First-principles data

Pd$_2$BiTe$_2$(0001) (P6$_3$/mmc) by DFT (r2SCAN) → WF 5.0 eV
Al$_9$Cu$_2$Y$_3$(130) (Immm) by DFT (r2SCAN) → WF 4.1 eV
Ta2MoTe2S4 (R-3m), (0001) surface by r2SCAN+rVV10 → WF 6.0 eV
Ga$_2$Zn$_7$Pt$_7$Ni$_2$(110) (Cmmm), no spin by DFT (r2SCAN) → WF 4.5 eV
AuTaTiN(0001) (P$\bar{3}$m1) by DFT (PBEsol) → WF 4.4 eV
Hf$_4$Sc$_2$KB$_{10}$O$_2$(0001) (P$\bar{6}$m2) by DFT (r2SCAN) → WF 2.6 eV
Ga$_7$Mn$_3$(22$\bar{1}$) (C2/m) by DFT (r2SCAN) → WF 4.1 eV
GaMo$_5$(01$\bar{1}$2) (P$\bar{3}$m1) by DFT (r2SCAN) → WF 4.7 eV
Ta$_2$ZrS$_7$(001) (P2$_1$/m) by r2SCAN+rVV10 → WF 6.0 eV
SnAg$_4$Pd$_2$(171) (Cmmm) by r2SCAN+rVV10 → WF 4.6 eV
Fe3Pd (Fm-3m), (331) surface by DFT (r2SCAN) → WF 4.3 eV
Cd$_7$Cu$_4$Na(101) (P4/mbm) by DFT (PBEsol) → WF 3.9 eV